First-principles data

crystal; symmetry; functional; vibrational frequency with the highest IR intensity [cm^-1]; IR intensity of the most intense mode [km/mol]; infrared intensity sum [km/mol]; wavenumber of the highest-lying longitudinal polar phonon [cm^-1]
Ag3MgF7; C2/m; r2SCAN and HSE06; 405; 644; 3083; 532